Simulation summary

| Formula | Symmetry | Functional | Remark | Formation energy per atom [eV/atom] | lab value |
|---|---|---|---|---|---|
| Ag₂Zn₂AlGaTe₆ | P1 | DFT-LDA | doubtful: it includes the strain energy of another functional's geometry | -0.3 | - |
| SrPdCu₄ | P6̄m2 | r2SCAN+SOC | - | -0.2 | - |
| Sr₂AuCu | R3m | GGA-PBEsol | - | -0.4 | - |
| ScInS₂ | R3m | SG4 | - | -1.3 | - |
| GaAl₇N₄P₄ | R3m | GGA-PBEsol | - | -0.6 | - |
| double perovskite Na₂LiAlH₆ | - | r2SCAN+D3(BJ)-ATM | - | -0.3 | - |
| MoAu₂ | Fd3̄m | r²SCAN | - | 0.7 | - |
| Ag2Se | P212121 | DFT-LDA | doubtful: it includes the strain energy of another functional's geometry | 0.0 | formation enthalpy = -0.131 eV/atom (298 K) |
| TiInSeS | R3m | DFT-LDA | doubtful: it includes the strain energy of another functional's geometry | -1.0 | - |
| MgLaZnIn2 | I4mm | AM05 | - | -0.3 | - |
| KNaIn₂Si₂ | P4mm | optB86b-vdW | - | 0.0 | - |
| L12 Pt3In | Pm-3m | GGA-PBEsol | - | -0.4 | - |
| rhombohedral BiAlO3 | R3c | r²SCAN | - | -2.3 | - |
| CsAg₂F₃ | Immm | HSE | - | -1.6 | - |
| Li4HgP2 | R-3m | r²SCAN | - | -0.6 | - |
| In₆NP₄As | R3 | SevenNet-l3i5+D3(BJ) (machine-learned potential) | - | -0.1 | - |
| Rb₂LiAsF₆ | Fm3̄m | RPA@r2SCAN | - | -2.6 | - |
| Cu₂Co₂PtNi | P4/mmm | HSE | doubtful | -0.1 | - |
| SrMoF₆ | I4/m | r²SCAN | - | -3.3 | - |
| GePb₂Te₃ | P3̄m1 | DFT-LDA | - | -0.3 | - |
| Ta₂Nb₂Pt | Cm | r²SCAN | - | -0.2 | - |
| CaMg₂NSb | P4/mmm | r²SCAN | - | -0.9 | - |
| CaZnAl | P4/nmm | PET-OMAD-S (machine-learned potential) | - | -0.3 | - |
| Mn₂CoGa | F4̄3m | MS2 | doubtful: it includes the strain energy of another functional's geometry | -0.1 | - |